Zn3Zr4Hf [P4/mmm], substitutional vanadium on the zirconium site (next to 4 Hf, 4 Zn and 4 Zr), substitution level 1/16
functional: PET-OMat-S (machine-learned potential)
substitution energy E_sub: 1.0 eV

tantalum dioxyfluoride [Ima2], substitutional vanadium on the tantalum site, substitution level 1/8
functional: DFT (PBEsol)
substitution energy E_sub: 2.3 eV

NbAlC [P4/nmm], (110) surface, 11.1 Å film
functional: r2SCAN meta-GGA
specific surface energy: 1.2 J m⁻²

KCsSiF6 [F-43m]
functional: r2SCAN meta-GGA
effective mass of electrons: 0.55 m_0

mercuric sulfide(100) surface [Pmmn], 6.3 Å thick film
functional: r2SCAN meta-GGA
ionization potential: 6.0 eV
measured: HgS (phase not stated): ionisation energy 5.9 eV (photoelectric threshold)

BaSrMgAs2 [Cmc21]
functional: DFT-LDA
effective mass of electrons: 0.33 m_0

HInO2 [P213], substitutional cadmium on the indium site, substitution level 1/8
functional: DFT-LDA
remark: doubtful: it includes the strain energy of another functional's geometry
substitution energy E_sub: 3.2 eV

Pd6Ca2As3(10-10) surface [P-62m], 18.9 Å thick film
functional: HSEsol
remark: doubtful: it includes the strain energy of another functional's geometry
specific surface energy: 1.0 J m⁻²

Co2PdNi2 [I4/mmm], (110) surface, 7.2 Å film
functional: HSE06 hybrid DFT
remark: doubtful: the cells may be in different spin or electronic states, so their differences needn't come from the stated change
work function Φ: 4.5 eV

ordered MoS1.25Se0.25Te0.5 [Pm], substitutional antimony on the tellurium site (site 2 of 2), substitution level 1/4
functional: mTASK
calculated maximum gap around the Fermi energy: 0.795 eV
calculated energy separation between the highest filled and lowest empty states: 0.000 eV

AuBa2 [I41/amd], substitutional platinum on the gold site, substitution level 1/8
functional: HISS
electronic DOS in a window of about ±0.4 eV centered on the Fermi energy: 0.703 states/eV per atom

ScAlGe, (100) film, about 8 Å thick (on the ordered crystal's own axes), with Ga for the outermost Al
functional: DFT-LDA
electronic DOS in a window of about ±0.2 eV centered on the Fermi energy: 0.527 states/eV per atom

silver aluminum oxide, (100)-oriented film, ~11 Å thick
functional: HSE12+SOC
calculated minimum direct band gap: 2.605 eV

NiAg2O2 [R-3m], substitutional nitrogen on the oxygen site, x_N = 7.14%
functional: DFT (PBEsol)
electronic DOS in a window of about ±0.4 eV centered on the Fermi energy: 0.474 states/eV per atom
largest atomic spin magnetic moment: 0.344 μ_B

Nb6Mo5Ge [C2/m], neutral Nb vacancy (next to 1 Ge, 7 Mo and 6 Nb), 24-atom cell
functional: r2SCAN+SOC
electronic DOS in a window of about ±0.4 eV centered on the Fermi energy: 0.724 states/eV per atom

Pb4F7I [Cmcm], neutral Pb vacancy (4-fold site), 24-atom cell, from the pure elements
functional: SevenNet-l3i5 (machine-learned potential)
defect formation energy: 4.8 eV

Al4Ga2AsP5 [P1]
functional: MS2
reciprocal of the direction-averaged inverse hole effective mass: 0.395 m_0
energy relative to the composition-weighted average of Ga6AsP5 and Al6AsP5 in their R3 forms: 1.859 meV/atom

ordered Hf0.5Zr0.5S0.75Se1.25 [P1], neutral zirconium vacancy (next to 4 S and 2 Se), supercell size: 24 atoms
functional: HSE06+D3(BJ)
remark: doubtful: the cell, or its vacuum, may be too small for this result
calculated maximum gap around the Fermi energy: 1.088 eV
calculated energy separation between the highest filled and lowest empty states: 1.088 eV

ordered SnSe0.75S0.25 [Cm]
functional: rev-vdW-DF2
cell volume per atom: 26 Å³ per atom

SrAg2GaGe [I4mm]
functional: r2SCAN meta-GGA
a: 4.526 Å
unit-cell parameter c: 10.54 Å

AlY3O6 [R-3], neutral aluminum vacancy (site 1 of 2), supercell size: 40 atoms
functional: DFT-LDA
calculated maximum gap around the Fermi energy: 4.665 eV
calculated energy separation between the highest filled and lowest empty states: 0.000 eV

Sr3Au2Ga4 [C2/m], (010) surface, 4.5 Å film
functional: r2SCAN meta-GGA
work function Φ: 2.7 eV

1T'-tantalum ditelluride [C2/m], substitutional arsenic on the tellurium site (site 2 of 3), substitution level 1/18
functional: r2SCAN+D3(BJ)
remark: doubtful: the cells may differ in a second way, such as a distortion that only some of them made, so their differences needn't come from the stated change
a: 15.07 Å
lattice parameter b: 3.627 Å
unit-cell parameter c: 9.396 Å
change in average atomic volume: 0.349 %

Co4Rh(110) surface [I4/mmm], 7.2 Å thick film
functional: MACE-MPA-0 (machine-learned potential)
specific surface energy: 2.4 J m⁻²